We ran PBE+D3(BJ) on the manganese rhenium sulfide MnReS4 in P-1, #2 (-0.75% strain applied along the [001] axis) (remark: doubtful) and found that its hole eff. mass (directional harmonic avg.) is 1.366 mₑ.
When NbTaY3La3Se14 in P1, #1 is calculated with revTPSS (remark: doubtful), the hole eff. mass (directional harmonic avg.) is 0.475 mₑ.
When HfGe5N8 in I-4, #82 is calculated with LAK, the hole eff. mass (directional harmonic avg.) is 1.205 mₑ.
We ran LDA on CsKMgSe2 in P-4m2 (remark: doubtful) and found that its hole eff. mass (directional harmonic avg.) is 1.256 mₑ.